Computed values

PBEsol on HSE06 geometries gives a pair made of a missing O atom and Ta incorporated on the Hf sublattice in ordered Hf₀.₅Zr₀.₅O₂ (space group Pc, No. 7) (polar orthorhombic phase, Hf and Zr in alternate (001) planes, charge -2, spin 1/2, on the O site with 1 Hf and 2 Zr at a mean 2.11 Å, about C1 symmetry, nucleus: O with 1 Hf at 2.05 Å, 1 Ta at 2.12 Å and 1 Zr at 2.15 Å, 2.12 Å from the atom with the most spin) (remark: the sign means little, as η is near 1) an eQV_zz/h at the ¹⁷O nucleus of -1.88 MHz.
r2SCAN on HSE06 geometries predicts that Ga on Zr's site next to La on Zr's site in monoclinic ZrO2 (space group P21/c) (charge -1, spin 1/2, about C1 symmetry, nucleus: O with 3 Zr at 2.06 to 2.14 Å, 2.71 Å from the atom with the most spin) (remark: this charge is never the stable one) has an eQV_zz/h at the ¹⁷O nucleus of -0.41 MHz and an atomic spin population (Voronoi partitioning) of 0.023 electrons.
r2SCAN on HSE06 geometries gives La on Al's site next to interstitial H in α-Al2O3 (space group R-3c) (charge 0, spin 1/2, about C1 symmetry, nucleus: O with 4 Al at 1.88 to 2.02 Å and 1 H at 2.00 Å, 2.0 Å from the atom with the most spin) (remark: this charge is never the stable one) an eQV_zz/h at the ¹⁷O nucleus of 2.07 MHz and an atomic spin population (Voronoi partitioning) of 0.057 electrons.
DD-PBE0 on HSE06 geometries gives a pair made of Ti incorporated on the Hf sublattice and Al incorporated on the Si sublattice in hafnon (HfO₄Si) (charge +1, spin 1, about C1 symmetry, nucleus: O with 1 Si at 1.65 Å, 1 Hf at 2.18 Å and 1 Ti at 2.29 Å, 4.03 Å from the atom with the most spin) (remark: the sign means little, as η is near 1) an eQV_zz/h at the ¹⁷O nucleus of 3.99 MHz.
r2SCAN on HSE06 geometries predicts that a pair made of Zr incorporated on the Hf sublattice and Sc incorporated on the Hf sublattice in ferroelectric orthorhombic HfO₂ (charge 0, spin 1/2, about C1 symmetry, nucleus: O with 1 Sc at 2.16 Å and 2 Hf at 2.24 to 2.25 Å, with the most spin) (remark: the electron may be partly the host's own) has an eQV_zz/h at the ¹⁷O nucleus of -12.0 MHz and an atomic spin population (Voronoi partitioning) of 0.720 electrons.
r2SCAN on HSE06 geometries gives Rh incorporated on the Ti sublattice in rutile O₂Ti (charge +2, spin 3/2, about C2 symmetry, nucleus: O with 3 Ti at 1.94 to 1.99 Å, 3.44 Å from the atom with the most spin, mean of 2 alike) (remark: the ground state is unsure; the sign means little, as η is near 1) an eQV_zz/h at the ¹⁷O nucleus of -1.15 MHz.
r2SCAN on HSE06 geometries gives a pair made of F incorporated on the O sublattice and F incorporated on the O sublattice in alpha-quartz GeO₂ (space group P3₁21, No. 152) (charge -1, spin 1/2, about C1 symmetry, nucleus: O with 2 Ge at 1.72 to 1.81 Å, 3.96 Å from the atom with the most spin) (remark: this charge is never the stable one) an eQV_zz/h at the ¹⁷O nucleus of -7.41 MHz and an atomic spin population (Voronoi partitioning) of 0.062 electrons.
r2SCAN on HSE06 geometries predicts that Ru incorporated on the Ti sublattice in tetragonal O₃SrTi (space group I4/mcm, No. 140) (charge -1, spin 1/2, about C4h symmetry, nucleus: O with 2 Ti at 1.93 to 1.99 Å and 2 Sr at 2.67 to 2.68 Å, 4.47 Å from the atom with the most spin, mean of 4 alike) (remark: some of the distortion may be the host's own) has an eQV_zz/h at the ¹⁷O nucleus of -0.90 MHz and an atomic spin population (Voronoi partitioning) of 0.004 electrons.